Calculated properties

With r2SCAN meta-GGA, we obtain for MgAl2O4 [P3m1] (at 300 K) a frequency at which the normalised accumulated lattice thermal conductivity reaches 50% of 111 1/cm and a frequency at which the normalised accumulated lattice thermal conductivity reaches 90% of 198 1/cm.
Calculations on Ag2FeAlO4 (silver iron aluminum oxide) [P-3m1, No. 164] (at a temperature of 300 K) with r2SCAN+U yield a frequency at which the normalised accumulated lattice thermal conductivity reaches 50% of 95 1/cm and a frequency at which the normalised accumulated lattice thermal conductivity reaches 90% of 272 1/cm.
With r2SCAN meta-GGA, we obtain for Ge3O4 [P42/mbc, No. 135] (at a temperature of 300 K) a frequency at which the normalised accumulated lattice thermal conductivity reaches 50% of 52 1/cm and a frequency at which the normalised accumulated lattice thermal conductivity reaches 90% of 174 1/cm.
With r2SCAN meta-GGA, we obtain for MnSc2S4 [Fd-3m] (at 600 K) a frequency at which the normalised accumulated lattice thermal conductivity reaches 50% of 49 1/cm and a frequency at which the normalised accumulated lattice thermal conductivity reaches 90% of 150 1/cm.
Calculations on SnCaB2S6 [R-3, No. 148] (at a temperature of 600 K) with r2SCAN meta-GGA yield a frequency at which the normalised accumulated lattice thermal conductivity reaches 50% of 41 1/cm and a frequency at which the normalised accumulated lattice thermal conductivity reaches 90% of 159 1/cm.
With r2SCAN meta-GGA, we obtain for Mg3PdO8B2 [C2/m, No. 12] (at a temperature of 300 K) a frequency at which the normalised accumulated lattice thermal conductivity reaches 50% of 121 1/cm and a frequency at which the normalised accumulated lattice thermal conductivity reaches 90% of 256 1/cm.
Calculations on CaIrO3 [Pnma] (at 600 K) with r2SCAN meta-GGA yield a frequency at which the normalised accumulated lattice thermal conductivity reaches 50% of 73 1/cm and a frequency at which the normalised accumulated lattice thermal conductivity reaches 90% of 203 1/cm.
Calculations on SnMnSb2O8 [Cmmm, No. 65] (at a temperature of 300 K) with r2SCAN+U yield a frequency at which the normalised accumulated lattice thermal conductivity reaches 50% of 85 1/cm and a frequency at which the normalised accumulated lattice thermal conductivity reaches 90% of 203 1/cm.
With r2SCAN+U, we obtain for ScNi2SbO6 [R3, No. 146] (at a temperature of 600 K) a frequency at which the normalised accumulated lattice thermal conductivity reaches 50% of 75 1/cm and a frequency at which the normalised accumulated lattice thermal conductivity reaches 90% of 163 1/cm.
With r2SCAN meta-GGA, we obtain for Mn2CrSe3S [Cm] (at 300 K) a frequency at which the normalised accumulated lattice thermal conductivity reaches 50% of 54 1/cm and a frequency at which the normalised accumulated lattice thermal conductivity reaches 90% of 121 1/cm.
Calculations on Rh2O3(II)-type iron sesquioxide (at a temperature of 300 K) with r2SCAN+U yield a frequency at which the normalised accumulated lattice thermal conductivity reaches 50% of 87 1/cm and a frequency at which the normalised accumulated lattice thermal conductivity reaches 90% of 227 1/cm.
Calculations on NiTeO4 [Imma] (at 600 K) with r2SCAN+U yield a frequency at which the normalised accumulated lattice thermal conductivity reaches 50% of 68 1/cm and a frequency at which the normalised accumulated lattice thermal conductivity reaches 90% of 161 1/cm.
With r2SCAN+rVV10, we obtain for AlSbSe4 [C2/m, No. 12] (at a temperature of 600 K) a frequency at which the normalised accumulated lattice thermal conductivity reaches 50% of 48 1/cm and a frequency at which the normalised accumulated lattice thermal conductivity reaches 90% of 100 1/cm.
Calculations on BiSrO2I [Cmcm, No. 63] (at a temperature of 300 K) with r2SCAN meta-GGA yield a frequency at which the normalised accumulated lattice thermal conductivity reaches 50% of 47 1/cm and a frequency at which the normalised accumulated lattice thermal conductivity reaches 90% of 330 1/cm.
With r2SCAN meta-GGA, we obtain for aluminium tantalate [Pnc2, No. 30] (at a temperature of 600 K) a frequency at which the normalised accumulated lattice thermal conductivity reaches 50% of 76 1/cm and a frequency at which the normalised accumulated lattice thermal conductivity reaches 90% of 348 1/cm.
With r2SCAN+U, we obtain for NiPt2O6 (nickel platinum oxide) [P-31m, No. 162] (at a temperature of 600 K) a frequency at which the normalised accumulated lattice thermal conductivity reaches 50% of 90 1/cm and a frequency at which the normalised accumulated lattice thermal conductivity reaches 90% of 177 1/cm.